Calculated properties

With hybrid DFT (HSE06), we obtain for Ru₇V (Fm-3m) (remark: doubtful) a density of states within about 0.2 eV of the Fermi energy of 0.688 states/eV per atom.
Calculations on GeSnS₂Te₂ (P-3m1) with rev-vdW-DF2 (remark: doubtful) yield a density of states within about 0.2 eV of the Fermi energy of 0.521 states/eV per atom.
With DFT-LDA, we obtain for YP (Fm-3m) a density of states within about 0.2 eV of the Fermi energy of 0.118 states/eV per atom.
Calculations on TiNaS₂ (P-3m1) (at 10 GPa) with AM05 yield a density of states within about 0.2 eV of the Fermi energy of 0.458 states/eV per atom and an average band velocity magnitude at EF of 4.044 10⁵ m/s.
With MS2, we obtain for NiAs-type SnPt a density of states within about 0.2 eV of the Fermi energy of 0.364 states/eV per atom and an average band velocity magnitude at EF of 9.771 10⁵ m/s.
With hybrid DFT (HSE06), we obtain for L10 RhV (uniaxial strain ∥ [100]: +1%) a density of states within about 0.2 eV of the Fermi energy of 0.784 states/eV per atom, an average band velocity magnitude at EF of 5.894 10⁵ m/s, an energy relative to the unstrained structure of 1.556 meV per atom and a uniaxial tensile stress (negative in compression) of 3.498 GPa.
Calculations on Ni₂PdRuB₂ (Fmm2) (-0.8% biaxial strain parallel to (010)) with optB88-vdW (remark: doubtful: the average over energy may be far from the value at the Fermi level itself, and can even change the other way) yield a density of states within about 0.2 eV of the Fermi energy of 0.496 states/eV per atom.
Calculations on a nanosheet of TiOCl with DFT-LDA yield a density of states within about 0.2 eV of the Fermi energy of 0.548 states/eV per atom.
With PBEsol+D3(BJ), we obtain for GaAuO₂ (P6₃/mmc) a density of states within about 0.2 eV of the Fermi energy of 0.095 states/eV per atom.
With optB86b-vdW, we obtain for Ag₄AuSc₅ (P4/mmm) a density of states within about 0.2 eV of the Fermi energy of 0.876 states/eV per atom.
Calculations on MoTi₂Se₂Te₄ (P3m1) (same cell size and shape as Ta₂MoSe₂Te₄) with DFT (r2SCAN) yield a density of states within about 0.2 eV of the Fermi energy of 0.265 states/eV per atom.
Calculations on AgRuP (F-43m) with DFT-LDA yield a density of states within about 0.2 eV of the Fermi energy of 0.510 states/eV per atom and an average band velocity magnitude at EF of 5.818 10⁵ m/s.